First-principles data

Within DFT-r2SCAN, Mg2VPt3Sb3 (space group Cc) is found to have a Sb 5p PDOS per atom integrated over occupied states of 3.9 and an occupied Sb 5p band center relative to the valence band maximum of -3.89 eV.

Within DFT-r2SCAN, BaS3O9 (space group P21) is found to have a Ba 5p PDOS per atom integrated over occupied states of 6.0, an occupied Ba 5p band center relative to the valence band maximum of -10.20 eV, a S 3p PDOS per atom integrated over occupied states of 1.6, an occupied S 3p band center relative to the valence band maximum of -5.48 eV, an O 2p PDOS per atom integrated over occupied states of 4.8 and an occupied O 2p band center relative to the valence band maximum of -2.85 eV.

ZrP₂S₈ (space group P-4n2) was studied in r2SCAN+rVV10, where its Zr 4d PDOS per atom integrated over occupied states equals 2.7, its P 3p PDOS per atom integrated over occupied states equals 2.8, its S 3p PDOS per atom integrated over occupied states equals 4.4 and its occupied S 3p band center relative to the valence band maximum equals -2.92 eV.

palladium indium telluride (Pd₈In₂Te) (space group P4/mmm) was studied in DFT-r2SCAN, where its Pd 4d PDOS per atom integrated over occupied states equals 9.3, its occupied Pd 4d band centre relative to EF equals -2.80 eV, its In 5s PDOS per atom integrated over occupied states equals 1.1, its occupied In 5s band centre relative to EF equals -6.00 eV, its In 5p PDOS per atom integrated over occupied states equals 1.9 and its occupied In 5p band centre relative to EF equals -3.75 eV.

Within DFT-r2SCAN, the Cs-Au-Tl compound Cs₂Au₂Tl (space group C2/c) is found to have a Tl 6p PDOS per atom integrated over occupied states of 1.9 and an occupied Tl 6p band centre relative to EF of -2.16 eV.

Within r2SCAN+rVV10, the Sr-Au-Bi compound SrAuBi₂ (space group Cmcm) is found to have an Au 5d PDOS per atom integrated over occupied states of 9.7, an occupied Au 5d band centre relative to EF of -4.78 eV, a Bi 6s PDOS per atom integrated over occupied states of 1.9, an occupied Bi 6s band centre relative to EF of -11.01 eV, a Bi 6p PDOS per atom integrated over occupied states of 3.6 and an occupied Bi 6p band centre relative to EF of -2.85 eV.

rubidium barium neptunium sulfide (Rb₂BaNpS₄) (space group P2/m) was studied in r2SCAN+rVV10, where its Rb 4p PDOS per atom integrated over occupied states equals 6.0, its occupied Rb 4p band center relative to the valence band maximum equals -10.81 eV, its Ba 5p PDOS per atom integrated over occupied states equals 6.0, its occupied Ba 5p band center relative to the valence band maximum equals -12.00 eV, its Np 6d PDOS per atom integrated over occupied states equals 2.3 and its Np 5f PDOS per atom integrated over occupied states equals 3.9.

vanadium chromium carbide (VCr₂C) (space group Cmcm) was studied in DFT-r2SCAN, where its V 3d PDOS per atom integrated over occupied states equals 3.9, its occupied V 3d band centre relative to EF equals -2.35 eV, its Cr 3d PDOS per atom integrated over occupied states equals 5.1, its occupied Cr 3d band centre relative to EF equals -2.68 eV, its C 2p PDOS per atom integrated over occupied states equals 3.4 and its occupied C 2p band centre relative to EF equals -5.30 eV.

LuCoIr2B2 (space group Cmmm) was studied in DFT-r2SCAN, where its Lu 5d PDOS per atom integrated over occupied states equals 2.2, its occupied Lu 5d band centre relative to EF equals -3.41 eV, its Lu 4f PDOS per atom integrated over occupied states equals 14, its occupied Lu 4f band centre relative to EF equals -4.73 eV, its Co 3d PDOS per atom integrated over occupied states equals 7.9 and its occupied Co 3d band centre relative to EF equals -2.03 eV.

Within DFT-r2SCAN, the Sr-Ca-Au compound SrCa₂Au₆ (space group Immm) is found to have an Au 5d PDOS per atom integrated over occupied states of 9.8 and an occupied Au 5d band centre relative to EF of -4.38 eV.

Within DFT-r2SCAN, Li6Ir2Ga (space group R-3m) is found to have an Ir 5d PDOS per atom integrated over occupied states of 8.4, an occupied Ir 5d band centre relative to EF of -2.11 eV, a Ga 4s PDOS per atom integrated over occupied states of 1.4, an occupied Ga 4s band centre relative to EF of -6.44 eV, a Ga 4p PDOS per atom integrated over occupied states of 2.7 and an occupied Ga 4p band centre relative to EF of -2.48 eV.

BaSb₂F₈ (space group C2/m) was studied in r2SCAN+rVV10, where its Ba 5p PDOS per atom integrated over occupied states equals 6.0, its occupied Ba 5p band center relative to the valence band maximum equals -10.69 eV, its Sb 5s PDOS per atom integrated over occupied states equals 1.7, its occupied Sb 5s band center relative to the valence band maximum equals -4.99 eV, its Sb 5p PDOS per atom integrated over occupied states equals 1.2 and its occupied Sb 5p band center relative to the valence band maximum equals -4.01 eV.

CaCo2Si (space group R-3m) was studied in DFT-r2SCAN, where its Co 3d PDOS per atom integrated over occupied states equals 7.9, its occupied Co 3d band centre relative to EF equals -2.61 eV, its Si 3p PDOS per atom integrated over occupied states equals 3.6 and its occupied Si 3p band centre relative to EF equals -3.50 eV.

Within r2SCAN+U, ErFeO3 (space group Pnma) is found to have an Er 5d PDOS per atom integrated over occupied states of 1.2, an occupied Er 5d band center relative to the valence band maximum of -3.17 eV, a Fe 3d PDOS per atom integrated over occupied states of 5.7, an occupied Fe 3d band center relative to the valence band maximum of -5.44 eV, an O 2p PDOS per atom integrated over occupied states of 5.1 and an occupied O 2p band center relative to the valence band maximum of -2.53 eV.

C₁₀H₂₀N₆NiO₈S₂ (space group P-1) was studied in r2SCAN+rVV10, where its N 2p PDOS per atom integrated over occupied states equals 3.8, its occupied N 2p band center relative to the valence band maximum equals -6.82 eV, its H 1s PDOS per atom integrated over occupied states equals 0.5, its occupied H 1s band center relative to the valence band maximum equals -7.22 eV, its S 3p PDOS per atom integrated over occupied states equals 4.3 and its occupied S 3p band center relative to the valence band maximum equals -2.95 eV.

Mn₃FeAsP₃ (space group Pm) was studied in DFT-r2SCAN, where its Mn 3d PDOS per atom integrated over occupied states equals 5.9, its occupied Mn 3d band centre relative to EF equals -2.68 eV, its Fe 3d PDOS per atom integrated over occupied states equals 7.0, its occupied Fe 3d band centre relative to EF equals -2.44 eV, its As 4s PDOS per atom integrated over occupied states equals 1.6 and its occupied As 4s band centre relative to EF equals -12.10 eV.

Within r2SCAN+rVV10, Na₂ZnGeBr₆ (space group R3) is found to have a Zn 3d PDOS per atom integrated over occupied states of 10, an occupied Zn 3d band center relative to the valence band maximum of -6.45 eV, a Ge 4s PDOS per atom integrated over occupied states of 1.9, an occupied Ge 4s band center relative to the valence band maximum of -5.67 eV, a Ge 4p PDOS per atom integrated over occupied states of 1.7 and a Br 4p PDOS per atom integrated over occupied states of 5.5.

Cu5Au2Zn2 (space group C2) was studied in DFT-r2SCAN, where its Cu 3d PDOS per atom integrated over occupied states equals 9.8, its occupied Cu 3d band centre relative to EF equals -2.86 eV, its Au 5d PDOS per atom integrated over occupied states equals 9.8, its occupied Au 5d band centre relative to EF equals -5.22 eV, its Zn 3d PDOS per atom integrated over occupied states equals 10 and its occupied Zn 3d band centre relative to EF equals -7.81 eV.

lanthanum iridium carbide (La₆Ir₂C) (space group P2₁/c) was studied in DFT-r2SCAN, where its La 5d PDOS per atom integrated over occupied states equals 2.1, its occupied La 5d band centre relative to EF equals -1.89 eV, its La 4f PDOS per atom integrated over occupied states equals 0.2, its occupied La 4f band centre relative to EF equals -1.81 eV, its Ir 5d PDOS per atom integrated over occupied states equals 8.0 and its occupied Ir 5d band centre relative to EF equals -2.63 eV.

Within DFT-r2SCAN, the Zr-Fe compound ZrFe₅ (space group P6/mmm) is found to have a Zr 4d PDOS per atom integrated over occupied states of 3.1, an occupied Zr 4d band centre relative to EF of -2.33 eV, a Fe 3d PDOS per atom integrated over occupied states of 6.8 and an occupied Fe 3d band centre relative to EF of -2.44 eV.

the Nb-Au-In compound Nb₂AuIn (space group I4/mmm) was studied in DFT-r2SCAN, where its Nb 4d PDOS per atom integrated over occupied states equals 4.3, its occupied Nb 4d band centre relative to EF equals -1.81 eV, its Au 5d PDOS per atom integrated over occupied states equals 9.5, its occupied Au 5d band centre relative to EF equals -5.14 eV, its In 5s PDOS per atom integrated over occupied states equals 1.1 and its occupied In 5s band centre relative to EF equals -6.42 eV.

Within DFT-r2SCAN, fcc Nd (space group Fm-3m) is found to have a Nd 5d PDOS per atom integrated over occupied states of 2.2 and an occupied Nd 5d band centre relative to EF of -0.88 eV.

Within DFT-r2SCAN, the Sr-Rh-Pt-Al compound Sr₂RhPtAl₄ (space group Amm2) is found to have a Rh 4d PDOS per atom integrated over occupied states of 8.6, an occupied Rh 4d band centre relative to EF of -2.63 eV, a Pt 5d PDOS per atom integrated over occupied states of 9.1, an occupied Pt 5d band centre relative to EF of -3.98 eV, an Al 3p PDOS per atom integrated over occupied states of 2.4 and an occupied Al 3p band centre relative to EF of -2.75 eV.

Within r2SCAN+rVV10, Zr2Te2Se (space group P-3m1) is found to have a Zr 4d PDOS per atom integrated over occupied states of 3.1, an occupied Zr 4d band centre relative to EF of -3.15 eV, a Te 5s PDOS per atom integrated over occupied states of 1.8, an occupied Te 5s band centre relative to EF of -11.27 eV, a Te 5p PDOS per atom integrated over occupied states of 4.3 and an occupied Te 5p band centre relative to EF of -2.82 eV.